Calculated properties

r²SCAN run on tetragonal ZnGa2GeN4 in I-42m finished: electron–LO-phonon coupling constant αe = 0.429, electron polaron binding energy = 38 meV, electron polaron mass = 0.20 mₑ, hole Fröhlich parameter αh = 1.10, stabilisation energy of the hole polaron = 98 meV, effective longitudinal optical phonon frequency = 88 meV